* reaction CH₂C* + O* → CHC* + OH* on the Rh(211) surface: rev-vdW-DF2 (remark: not checked against measurements) reaction energy E_rxn, non-interacting separate adsorbates -0.63 eV
* Cu2O(100) with 5.6 bridging OH per nm² (a model of copper's native oxide), reaction CoCp2 → C10H9Co* + H* (by C-H scission; CoCp2 = bis(cyclopentadienyl)cobalt), 1.43 nm² cell: rev-vdW-DF2//r2SCAN+rVV10 (remark: not checked against measurements) adsorbed-product state energy with respect to the isolated reactants (with annealing of the surface) -0.63 eV
* bare Mo(110), reaction Hf(MeCp)2Me(OMe) → Hf(MeCp)2(OMe)* + Me* (Hf(MeCp)2Me(OMe) = methoxo(methyl)bis(methylcyclopentadienyl)hafnium), 1.12 nm² cell: optB88-vdW//r2SCAN+rVV10 (remark: not checked against measurements) adsorbed-product state energy with respect to the isolated reactants (with annealing of the surface) -2.91 eV
* bare Ru(0001), reaction Ru(cymene)(chd) → C16H21Ru* + H* (by C-H scission; Ru(cymene)(chd) = (1,3-cyclohexadiene)(p-cymene)ruthenium) at a full inhibitor layer of aniline (bound by aniline → C6H6N* + ½ H2; 1.9 per nm²), less one molecule per cell,, 1.57 nm² cell: optB88-vdW//r2SCAN+rVV10 (remark: not checked against measurements) E(adsorbed products) − E(separated reactants) -2.05 eV
* alpha-cristobalite SiO₂ (101) surface, single silanol coverage 4.9 /nm², reaction O-AlMe2* + H2O + H2O → O-AlMe(OH)* + CH4 + H2O (co-reactant's ligand exchange; following O-H* + AlMe3 → O-AlMe2* + CH4; the grafted Al is bonded to one O and one OH of the surface), cell cross-section 1.63 nm² parallel to the surface: ωB97M-V//r2SCAN+rVV10 (remark: not checked against measurements) overall reaction energy, from separated reactants to separated products -1.55 eV, overall reaction energy at the best site found, separated reactants to separated products -1.82 eV, reaction energy to the adsorbed product state, referenced to the separated reactants, before desorption -2.18 eV, energy required to desorb both gaseous products 0.63 eV
* unpassivated β-Si₃N₄ (0001) surface, etch step SOCl2(g) → Cl (on 1 Si) + SOCl (on 1 N and 1 Si) (SOCl2 breaking its S-Cl bond), computational cell spanning 1.50 nm² in the surface plane: rev-vdW-DF2//r2SCAN+rVV10 (remark: not checked against measurements; the surface is metastable, as it has a lower form) E(product) − E(separated reactants) -4.02 eV
* elementary step SiCl₂CH₃* + * → SiClCH₃* + Cl* on W(110): r2SCAN+rVV10//rev-vdW-DF2 (remark: not checked against measurements) reaction energy E_rxn, non-interacting separate adsorbates -0.59 eV
* Si(111), with one H on each top Si atom, etch step (*Si)SiI3 → *SiI + SiI2(g) (SiI2 leaving), 1.15 nm² cell: HSE06-D3(BJ)//r2SCAN+rVV10 (remark: r2SCAN+rVV10 missed its lab check on desorption) reaction energy (products separated) 1.89 eV